First-principles data

Q: What does ωB97X-D3(BJ) give for the gas-phase protolysis Ni(Me-amd)2 + HI → Ni(Me-amd)I + HMe-amd (HMe-amd: N,N'-dimethylacetamidine, Me-amd: N,N'-dimethylacetamidinate)?
A: The Ni-I distance (new bond in the first product) is 2.44 Å, the Ni-I Mayer bond order (new bond in the first product) is 1.06, the Hirshfeld charge on the Ni in the first product is 0.31 e, the H-N distance (new bond in the second product) is 1.00 Å and the H-N Mayer bond order (new bond in the second product) is 0.97.